Computed values

β-Si3N4(0001) with NH2 at 6.0 × 10¹⁴ cm⁻² and NH at 6.0 × 10¹⁴ cm⁻², reaction N-H* + LaCp3 → N-La(C5H5)2* + CpH (first ligand exchange), cell area 1.50 nm² by r2SCAN+rVV10 => change in outward dipole moment per cell from the pre-reaction to the post-reaction surface (any gaseous product removed) -0.68 e Å
Si(100)(2×1) with two H atoms per dimer (one on each Si), etch step (*Si)2(*SiH)SiH + H(g) → (*Si)2SiH2 + *SiH (H• breaking the Si-Si dimer bond; doped with P; P in place of a subsurface Si, two bonds from the site), cell area 1.18 nm² by r2SCAN+rVV10 (remark: for very heavy doping, and the dopant's effect is uncertain by about 0.1 eV) => μ⊥(products adsorbed) − μ⊥(initial surface) per cell, positive toward the vacuum -0.25 e Å
m-ZrO2(-111) surface, adsorbate-free, reaction N2H4 → NHNH2* + H* (dissociative adsorption), cell area 1.33 nm² by r2SCAN+rVV10 => change in the supercell's outward dipole moment upon forming the adsorbed products from the surface before the step 0.37 e Å
Si(001)-2×1 slab with Ge as its top layer and no other adsorbates, reaction CH2* → CH* + H* (decomposition of an adsorbed fragment; the group's H moves to a surface Ge atom that is two bonds from its site) bridging the two atoms of one dimer (Ge and Ge), cell area 2.36 nm² by r2SCAN+rVV10 => outward dipole change Δμ per cell (TS − initial surface) -0.10 e Å, Hirshfeld charge on the reacting Ge atom in the transition state 0.03 e, Hirshfeld charge on the reacting C atom in the transition state -0.25 e, Hirshfeld charge on the reacting H atom in the transition state -0.03 e, change in the supercell's outward dipole moment upon forming the adsorbed products from the surface before the step -0.20 e Å
Ge(100)-(2×1), with one H on each dimer atom, etch step (*Ge)2(*GeH)Ge(CH3) + H2O(g) → (*Ge)2Ge(CH3)(OH) + *GeH2 (H2O breaking the Ge-Ge dimer bond), 1.28 nm² cell by r2SCAN+rVV10 => dipole change Δμ per cell along the outward surface normal (TS minus starting surface) 0.01 e Å, Hirshfeld charge on the reacting O atom at the transition state -0.19 e, Hirshfeld charge on the reacting H atom at the transition state 0.09 e, μ⊥(products adsorbed) − μ⊥(initial surface) per cell, positive toward the vacuum 0.08 e Å
SiO2(101) (α-cristobalite, 4.9 single silanols/nm²), reaction O-H* + SiMe(OMe)3 + MeNH2 → O-SiMe(OMe)2* + MeOH + MeNH2 (first ligand exchange), cell area 1.63 nm² by r2SCAN+rVV10 => change in outward dipole moment per cell from the pre-reaction to the post-reaction surface (any gaseous product removed) 0.53 e Å
amorphous InGaZnO4 with a surface OH density of 6.9 nm⁻², reaction O-H* + SiH2I2 → O-SiH2I* + HI (first ligand exchange), cell area 1.16 nm² by r2SCAN+rVV10 (remark: one patch of a glass that a learned potential made) => change in outward dipole moment per cell from the pre-reaction to the post-reaction surface (any gaseous product removed) -0.18 e Å
hydroxylated α-Al2O3(1-102), with 4.1 terminal OH and 4.1 bridging OH per nm², etch step *Al + *OH + HF(g) → *Al-F + H2O(g) (HF turning OH into H2O), 1.22 nm² cell by r2SCAN+rVV10 => change in outward dipole moment per cell after the reaction step and removal of any gaseous product, relative to the surface before the step -0.26 e Å